crystal	method	specific interfacial energy [J m-2]
Mg on CdTe(001)	r2SCAN meta-GGA	-0.727
PtSi/GaAs(100)	r2SCAN meta-GGA	0.708
C49-TiSi2/Ga2AsSb(001)	r2SCAN meta-GGA	0.586
Ag/GaP(110)	r2SCAN meta-GGA	0.997
Os/AlAs(110)	r2SCAN meta-GGA	2.00
Os/InAs(110)	r2SCAN meta-GGA	1.76
Zr/InAs(110)	r2SCAN meta-GGA	-1.55
Al/InAs(110)	r2SCAN meta-GGA	0.651